| Formula | Symmetry | Case | Method | Remark | Result | experiment |
|---|---|---|---|---|---|---|
| ZnSe | - | Au replacing Zn (Au<sub>Zn</sub>), in its lowest form at each charge | HSE06 hybrid DFT | not checked against measurements | transition level ε(0/-) measured from the VBM 0.71 eV; rate of change with pressure of E<sub>T</sub> − E<sub>V</sub> for the (0/-1) level 2 meV/GPa; pressure coefficient of E<sub>C</sub> − ε(0/-1) 70 meV/GPa | ZnSe (F-43m): defect level above the valence band = 550 meV, or 0.55 eV (for Au, acceptor, approximate value, photoluminescence) |
| ordered Hf<sub>0.5</sub>Zr<sub>0.5</sub>O<sub>2</sub> | Pc, no. 7 | pair made of W replacing Hf and an O monovacancy (W<sub>Hf</sub>–V<sub>O</sub>), an ordered alloy, in its lowest form at each charge | r2SCAN meta-GGA | the spin is unsure; its two charges lie on unlike sites or axes; not checked against measurements | transition level ε(3+/2+) measured from the VBM 2.35 eV; rate of change with pressure of E<sub>T</sub> − E<sub>V</sub> for the (+3/+2) level -22 meV/GPa; pressure coefficient of E<sub>C</sub> − ε(+3/+2) 35 meV/GPa | - |
| inverse spinel Zn<sub>2</sub>SnO<sub>4</sub> | P4<sub>1</sub>22, no. 91 | Ga replacing Sn (Ga<sub>Sn</sub>) | r²SCAN with HSE06 band edges | may be too deep; the host's gap may be too narrow; the carriers probably lie mostly on the host's atoms; this method missed its lab check | transition level ε(0/-) measured from the VBM 1.20 eV; transition level ε(0/-) measured down from the CBM 2.07 eV | - |
| beta-Ga<sub>2</sub>O<sub>3</sub> | C2/m, no. 12 | pair made of Zn replacing Ga and Zn replacing Ga (Zn<sub>Ga</sub>–Zn<sub>Ga</sub>), in its lowest form at each charge | DD-r²SCAN | the pair may not be bound; its two charges lie on unlike sites or axes; not checked against measurements | transition level ε(-/2-) measured from the VBM 2.50 eV; rate of change with pressure of E<sub>T</sub> − E<sub>V</sub> for the (-1/-2) level -3 meV/GPa; pressure coefficient of E<sub>C</sub> − ε(-1/-2) 48 meV/GPa | - |
| tetragonal ZrSiO<sub>4</sub> | I4<sub>1</sub>/amd, no. 141 | P replacing O (P<sub>O</sub>) | HSE06 hybrid DFT | the host's gap may be too narrow; not checked against measurements | transition level ε(0/-) measured from the VBM 3.91 eV; transition level ε(0/-) measured down from the CBM 2.55 eV | - |
| Si_W defect in a free-standing 2H-WSe<sub>2</sub> monolayer | - | - | HSE06 hybrid DFT | a charge is only barely stable; such values missed their lab check | transition level ε(-/2-) measured from the VBM 1.97 eV; transition level ε(-/2-) measured down from the CBM 0.11 eV; position of the -1/-2 defect transition level relative to E<sub>vac</sub> -3.51 eV | - |
| MgO | Fm-3m | N on O's site next to Ti on Mg's site, in its lowest form at each charge | r2SCAN meta-GGA | not checked against measurements | transition level ε(0/-) measured from the VBM 5.44 eV; rate of change with pressure of E<sub>T</sub> − E<sub>V</sub> for the (0/-1) level 24 meV/GPa; pressure coefficient of E<sub>C</sub> − ε(0/-1) 37 meV/GPa | - |
| cubic Dy<sub>2</sub>O<sub>3</sub> | - | Li replacing Dy (Li<sub>Dy</sub>), on the 8a site with 6 O neighbours at a mean 2.28 Å | DD-RSH-CAM | the carriers may be the host's own; a charge may not be stable; the host's gap may be too wide; 4f levels left out | transition level ε(3+/2+) measured from the VBM 0.82 eV; transition level ε(3+/2+) measured down from the CBM 5.91 eV | - |
| one Sn interstitial in phosphorus-doped silica glass with one P per eight Si | - | mean over cells' lowest sites | PBEsol on r²SCAN geometries | not checked against measurements; the glass is a bond-switching model | transition level ε(2+/0) measured from the VBM 2.28 eV | - |
| an extra Co atom in amorphous sp²-bonded BN | - | mean over cells' lowest sites | PBEsol on r²SCAN geometries | not checked against measurements; the glass is a bond-switching model; the guest binds to a flaw of the glass in some cells | transition level ε(+/-) measured from the VBM 0.69 eV | - |
| Ge | - | In–vacancy pair (In<sub>Ge</sub>–V<sub>Ge</sub>), net spin 1 μB at charge -2 and 0 μB at charge -3 | HISS | it has rearranged away from the named sites; this method missed its lab check | transition level ε(2-/3-) measured from the VBM 0.71 eV; transition level ε(2-/3-) measured down from the CBM 0.35 eV | - |
| YAl3N4 | Cm | K on Y's site, an ordered alloy | HSE06 hybrid DFT | a charge may not be stable; the host's gap may be too narrow | transition level ε(+/0) measured from the VBM 1.29 eV; transition level ε(+/0) measured down from the CBM 2.44 eV; transition level ε(0/-) measured from the VBM 1.39 eV; transition level ε(0/-) measured down from the CBM 2.34 eV | - |
| rhombohedral BaTiO3 | R3m | Pt on Ba's site | DD-RSH-CAM | spin-orbit coupling matters here, and is left out; less sure for a partly filled d or f shell; an unsure finite-size correction; the carriers may be the host's own; a charge may not be stable | transition level ε(6+/5+) measured from the VBM 0.98 eV; transition level ε(6+/5+) measured down from the CBM 4.22 eV | - |
| alpha-Al2O3 | R-3c | N on O's site next to Y on Al's site, in its lowest form at each charge | DD-r²SCAN | the pair may not be bound; not checked against measurements | transition level ε(0/-) measured from the VBM 4.52 eV; rate of change with pressure of E<sub>T</sub> − E<sub>V</sub> for the (0/-1) level 7 meV/GPa; pressure coefficient of E<sub>C</sub> − ε(0/-1) 44 meV/GPa | - |
| Cr interstitial in hydrogenated amorphous silicon nitride (a-SiN:H, 20 at.% H) | - | mean over cells' lowest sites | PBEsol on r²SCAN geometries | not checked against measurements; the glass is a bond-switching model; the guest binds to a flaw of the glass in some cells; inside a band | transition level ε(3+/2+) measured from the VBM -0.09 eV | - |
| 4H-SiC | P6<sub>3</sub>mc, no. 186 | pair made of Mg replacing Si and a C interstitial (Mg<sub>Si</sub>–C<sub>i</sub>), on the quasi-cubic site of Si, net spin 0 μB at charge +2 and 1 μB at charge +1, in a metastable form at charge +1 | DD-r²SCAN | the same atoms are lower as another defect | transition level ε(2+/+) measured from the VBM 1.08 eV; transition level ε(2+/+) measured down from the CBM 2.42 eV | - |